DFT results

tetragonal AlHf4N4 (space group I4/m), at 4 GPa / MACE-MPA-0 (machine-learned potential) / min. optical phonon freq. at Γ (imag. as negative): 86.07 cm^-1
tetragonal Au2MgMo (space group P4/mmm), on the lattice of MgMoIr2 / HISS / computed bandgap: 0.0 eV
trigonal VW2 (space group P-3m1) / TASK / DOS within ~0.2 eV of E_F: 0.489 states/eV per atom / average band velocity magnitude at E_F: 6.333 10⁵ m/s
tetragonal Nb3Ta4Ti (space group P4/mmm) / GGA-PBEsol / enthalpy of formation: 0.0 eV/atom
rock-salt magnesium oxide, +1.5% uniaxial strain along [111] / rSCAN / computed bandgap: 5.5 eV; vs experimental value: unstrained MgO (magnesia, Fm-3m): band gap = 7.8 eV
trigonal KS2Sb (space group P-3m1) / GGA-PBEsol (remark: doubtful) / mean electronic dielectric constant ε_∞: 8.826 / polarization-averaged long-wavelength refractive index: 2.971
MgZn2Se3 (space group Imm2) / HSE / computed bandgap: 2.8 eV
HfPt2Ge3 (space group Pm) / GGA-PBEsol (remark: without LO-TO splitting) / highest phonon wavenumber at q = 0 (without LO–TO splitting): 244 cm^-1